DFT results

Formula; Symmetry; System; Functional; Result
calcite-type BO3V; R-3c; -; r2SCAN+U+rVV10; "modulus of elasticity in shear 98 GPa; modulus of elasticity 254 GPa"
Bi6Ge17Mg49Sb4; F-43m; temperature: 300; Boltzmann equation in PET-MAD, on a structure that the potential relaxed and DFT didn't; "mean lattice thermal conductivity κ_L at 300 K (BTE, machine learning potential) 0.94 W m⁻¹ K⁻¹; largest principal value of the lattice thermal conductivity tensor at 300 K (machine learning interatomic potential, phonon BTE) 0.94 W m⁻¹ K⁻¹; LTC in the most thermally resistive direction at 300 K from the phonon Boltzmann equation with MLIP force constants 0.94 W m⁻¹ K⁻¹; ratio of κ_L along the most conductive direction to that along the least conductive at 300 K (Boltzmann transport, ML interatomic potential) 1.00; direction-averaged LTC in the isotopically pure limit at 300 K (MLP-based phonon BTE) 0.94 W m⁻¹ K⁻¹; average phonon linewidth as a percentage of frequency at 300 K from a BTE calculation with a machine learning potential (MLP) 2.46 %"
Ge3O10Sr4; I4/mmm; -; DFT-r2SCAN; total magnetic moment per atom 0.00 μB per atom
Cs2F4O2W; C2/c; -; DFT-r2SCAN; bulk modulus 25 GPa
PbCd2TiO6; R3; -; DFT-r2SCAN; "calculated density 7.42 g/cm^3; decomposition energy (negative if stable) 33 meV per atom; cohesive energy 4.47 eV atom⁻¹"
MgTe9; C2; -; DFT-HSE06; calculated E_g^dir 0.72 eV
InLu3O6; Ia-3; -; DFT-r2SCAN; bulk modulus 163 GPa
BiCaTe4; P-3m1; temperature: 600, bands: hse06, carriers: holes, doping: 19; AMSET without the carriers' screening of phonons (r2SCAN's bands fitted to HSE06's, with spin-orbit coupling); "thermoelectric power from AMSET for 10¹⁹ holes/cm³ at 600 K 357 μV K⁻¹; peak thermoelectric power factor (PF) for holes calculated with AMSET at 600 K 2.9 μW/(cm K²); maximum p-type power factor along the best axis at 600 K from AMSET 4.1 μW/(cm K²); p-type power factor anisotropy at 600 K (AMSET, best-axis peak over worst-axis value at the same doping) 11.1; maximum p-type thermoelectric figure of merit at 600 K (assumed κ_L) 0.13"